First-principles data

* orthorhombic HfO2(100) on amorphous Al2O3, O atom (bonded to 4 Al at 1.78 to 2.03 Å; 1.5 Å into the amorphous Al2O3 from the interface) in a stack: PBEsol ΔSCF on HSE06 geometries (remark: atoms' shifts narrowly missed their lab check; one small model of the interface; the band offset between the layers probably has the wrong sign) O 1s BE shift (vs. mean line inside orthorhombic HfO₂) 0.45 eV, initial-state part of the O 1s shift (relative to the mean line inside the orthorhombic HfO2) -0.33 eV, final-state (screening) part of the O 1s shift (relative to the mean line inside the orthorhombic HfO2) 0.78 eV
* (101) surface of α-cristobalite SiO₂ bearing 2.4 trimethylsiloxy and 2.4 OH groups per square nanometer, O atom (in O4Ru; bonded to Ru; accepting an H bond from O; one of 2 alike) of reacted RuO4 (turned into CH3O4Ru (with CH3 from the slab, on Si)), coverage 0.61 per nm²: r2SCAN ΔSCF on r2SCAN+rVV10 geometries (remark: not checked against measurements; one of several forms of this termination; other products may be lower; less sure, as electrons probably drifted into a level that the hole pulls down) O 1s binding energy shift relative to O bonded to Ru in gas-phase RuO₄ -2.49 eV, O 1s core-level shift minus its initial-state part, relative to O bonded to Ru in gas-phase RuO₄ -1.54 eV
* InGaZnO₄ (amorphous, low density, 4.75 g/cm³), O atom (neighbours Zn at 1.92 Å (which has 4 O), In at 2.01 Å (5 O), In at 2.19 Å (2 O); 3.15 Å from the defect) at an O vacancy holding one H (charge -1; as H on metal; the missing O was bonded to 2 In and 1 Ga; nearest metals Ga at 1.9 Å, In at 2.0 Å, In at 3.1 Å, Zn at 3.1 Å and In at 3.8 Å): r2SCAN ΔSCF (remark: not checked against measurements; a learned potential made the glass; it may ionize in a larger cell; metals trap two of the electrons, and in HSE06 such forms are almost never as stable as charge +1; without the cell's charged background, about 0.2 eV higher per unit of positive charge) O 1s binding energy relative to the average for oxygen in the defect-free film -1.10 eV
* monoclinic hafnium dioxide, B(Hf) center, charge -1, atom: O with 3 Hf at 2.06 to 2.11 Å, 2.3 Å from the defect: PBEsol ΔSCF on r2SCAN geometries (remark: such values missed their lab check) oxygen 1s core-electron binding energy minus its value at the same site in the defect-free lattice -0.98 eV, O 1s XPS chemical shift vs. the mean of all oxygen sites in the defect-free crystal -0.74 eV
* amorphous Al₂O₃ sandwiched between TiN(001) electrodes with 5.2 additional O atoms/nm², O atom (bonded to 2 Al at 1.83 to 1.89 Å and 1 La at 2.39 Å; bonded to the added La; 4.2 Å into the amorphous Al2O3 from the electrode's outer plane) at La on Al's site (3.6 Å into the amorphous Al2O3 from the electrode's outer plane) in a stack: PBEsol ΔSCF on r2SCAN geometries (remark: atoms' shifts narrowly missed their lab check; one small model of the interface; the stack has a lower, rebuilt form; includes a wider rearrangement of the stack; atoms move off their sites; the shift's zero is unsure by a few tenths of an eV) O 1s core-level shift (CLS) referenced to the average binding energy 3 to 5.5 Å from the metal in amorphous Al₂O₃ with the defect absent -0.85 eV, initial-state part of the O 1s XPS chemical shift, measured from the mean line position 3–5.5 Å away from the metal in amorphous Al₂O₃ with the defect absent -0.30 eV, core-hole screening contribution to the O 1s binding energy shift, referenced to the average over sites 3–5.5 Å from the metal in defect-free a-Al₂O₃ -0.55 eV
* amorphous InGaZnO_x (In/Ga/Zn molar ratio 3/1/2), O atom (neighbours Ga at 1.82 Å (which has 4 O), Zn at 1.91 Å (4 O), In at 2.13 Å (6 O)), defect-free, quenched sample 7: r2SCAN ΔSCF (remark: not checked against measurements; a learned potential made the glass) O 1s binding energy relative to the average for oxygen in the defect-free film 0.13 eV
* bare Ru(0001), O atom (in C4CrO4; bonded to C; one of 2 alike) of reacted Cr(CO)6 (split into C4CrO4 (on Ru) and 2 × CO (on Ru)), coverage 0.99 per nm²: PBEsol ΔSCF on r2SCAN+rVV10 geometries (remark: not checked against measurements; other products may be lower; a charge-transfer final state, so the main line may lie higher) O 1s BE shift (after adding the work function of the surface without adsorbates, reference: O attached to C in Cr(CO)₆ vapor) -2.91 eV
* W(110) (clean surface), O atom (in CO; bonded to C, and to W of the surface) of reacted CO2 (split into CO (on W) and O (on W)), coverage 0.88 per nm²: PBEsol ΔSCF on r2SCAN+rVV10 geometries (remark: not checked against measurements; other products may be lower) O 1s BE shift (after adding the work function of the surface without adsorbates, reference: O attached to C in CO₂ vapor) -5.29 eV
* hexagonal lanthanum(III) oxide, Ti(La) center, charge +1, atom: O with 1 Ti at 1.83 Å and 3 La at 2.43 Å, 1.8 Å from the defect: HSE06 ΔSCF on r2SCAN geometries (remark: such values missed their lab check) oxygen 1s core-electron binding energy minus its value at the same site in the defect-free lattice 1.40 eV, O 1s XPS chemical shift vs. the mean of all oxygen sites in the defect-free crystal 1.53 eV
* m-zirconium oxide, V(O)–C(O) center, charge -2, on the O site with 4 Zr at 2.15 to 2.27 Å, atom: O with 3 Zr at 2.00 to 2.18 Å, 2.6 Å from the defect: HSE06 ΔSCF on r2SCAN geometries (remark: such values missed their lab check) oxygen 1s core-electron binding energy minus its value at the same site in the defect-free lattice -0.72 eV, O 1s XPS chemical shift vs. the mean of all oxygen sites in the defect-free crystal -0.97 eV
* orthorhombic Hf0.5Zr0.5O2(100) on amorphous SiO2, O atom (bonded to 2 Si at 1.60 to 1.61 Å with an angle of 131°; 4.4 Å from the defect's centre; 2.0 Å into the amorphous SiO2 from the interface) at an O vacancy (charge +2; 0.7 Å into the amorphous SiO2 from the interface) in a stack: PBEsol ΔSCF on HSE06 geometries (remark: atoms' shifts narrowly missed their lab check; one small model of the interface; the alloy is an ordered stand-in; atoms move off their sites; not converged with the cell's size) defect-induced shift in the O 1s binding energy of the same atom 0.79 eV, O 1s initial-state shift referenced to the same atom without the defect -0.10 eV
* SiO2 on Si(111), O atom (bonded to 2 Si at 1.62 to 1.64 Å with an angle of 140°; 2.6 Å from the defect's centre; 5.1 Å into the amorphous SiO2 from the interface) at an O vacancy (charge 0; 5.6 Å into the amorphous SiO2 from the interface) in a stack: PBEsol ΔSCF on HSE06 geometries (remark: atoms' shifts narrowly missed their lab check; one small model of the interface) defect-induced shift in the O 1s binding energy of the same atom -0.33 eV, O 1s initial-state shift referenced to the same atom without the defect -0.09 eV, final-state component of the O 1s CLS vs. the same atom in the defect-free cell -0.24 eV